Simulation summary

Cs<sub>4</sub>Hg<sub>2</sub>Te<sub>3</sub>S (Pm, no. 6) / PBEsol / average nearest-neighbor distance for sulfur atoms 2.335 Å / average nearest-neighbor distance for tellurium atoms 2.603 Å
YTaSe2S4 (#6) / r²SCAN+D3(BJ) / average nearest-neighbor distance for sulfur atoms 2.204 Å / average nearest-neighbor distance for selenium atoms 2.482 Å